At the r2SCAN level, PbCd4Te4Se (Imm2) (remark: doubtful: the cell and its end members may not have kept one structure) shows a ΔE_mix vs. Imm2 PbCd₄Te₅ and Imm2 PbCd₄Se₅ of 0.659 meV per atom.